Calculated properties

K3Ir2H9 (space group P6_3/mmc, hexagonal) / r²SCAN / ΔH_f -0.4 eV/atom